DFT results

rev-vdW-DF2//r2SCAN+rVV10 run on clean (111) facet of Cu, inhibitor layer of thiophene (bound by thiophene → C4H3S* + ½ H2), in-plane cell area 1.48 nm² (remark: r2SCAN+rVV10 missed its lab check on layers' densities and losses; the full layer is unfavourable at 200 °C and 100 Pa) finished: reaction energy per molecule for raising the grafting density from 4 to 4.7 nm⁻² = 0.16 eV, reaction energy per molecule for raising the grafting density from 4.7 to 5.4 nm⁻² = 1.36 eV
optB88-vdW on rev-vdW-DF2 geometries run on bare monoclinic HfO2(-111), ordered monolayer of the thiol C11H24S (R-SH → RS* + H*, R = undecyl, H* on a surface anion) (remark: not checked against measurements; a small difference, which magnifies errors; at one density or more, protons moved, so the layer isn't quite the equation's product) finished: differential reaction energy per molecule from 2.29 to 4.58 molecules/nm² (negative = favorable) = -2.1 eV
HSE06-D3(BJ)//r2SCAN+rVV10 run on a-Al2O3 slab with 7.2 surface OH per nm², inhibitor layer of (dimethylamino)trimethylsilane (bound by SiMe3(NMe2) + H* → SiC3H9* + C2H7N), in-plane cell area 1.11 nm² (remark: r2SCAN+rVV10 missed its lab check on layers' densities and losses; one patch of a glass that a learned potential made; the slab has a lower form) finished: reaction energy per molecule for raising the grafting density from 0 to 0.9 nm⁻² = -1.21 eV, reaction energy per molecule for raising the grafting density from 0.9 to 1.8 nm⁻² = -1.20 eV, reaction energy per molecule for raising the grafting density from 1.8 to 2.7 nm⁻² = -1.06 eV, reaction energy per molecule for raising the grafting density from 2.7 to 3.6 nm⁻² = -0.34 eV
optB88-vdW//r2SCAN+rVV10 run on methylated amorphous SiO2 (a model of SiOCH), with 2.8 Si-CH3 and 1.4 OH per nm², inhibitor layer of hexafluoroacetylacetone (enol) (bound by Hhfac + OH* → C5HO2F6* + H2O), 1.45 nm² cell (remark: r2SCAN+rVV10 missed its lab check on layers' densities and losses; another form might fill its gaps; one patch of a glass that a learned potential made; the slab may have a lower form; this layer may not form) finished: reaction energy per molecule for raising the grafting density from 0 to 0.7 nm⁻² = -0.06 eV, reaction energy per molecule for raising the grafting density from 0.7 to 1.4 nm⁻² = 0.80 eV
optB88-vdW//r2SCAN+rVV10 run on bare Mo(110), inhibitor layer of trimethylamine (bound by NMe3 → C3H8N* + ½ H2), 1.54 nm² cell (remark: r2SCAN+rVV10 missed its lab check on layers' densities and losses; its electronic state is in doubt) finished: reaction energy per molecule for raising the grafting density from 0 to 0.7 nm⁻² = -1.25 eV, reaction energy per molecule for raising the grafting density from 0.7 to 1.3 nm⁻² = -1.05 eV, reaction energy per molecule for raising the grafting density from 1.3 to 2 nm⁻² = -0.88 eV, reaction energy per molecule for raising the grafting density from 2 to 2.6 nm⁻² = -0.84 eV, reaction energy per molecule for raising the grafting density from 2.6 to 3.3 nm⁻² = -0.55 eV, reaction energy per molecule for raising the grafting density from 3.3 to 3.9 nm⁻² = 0.03 eV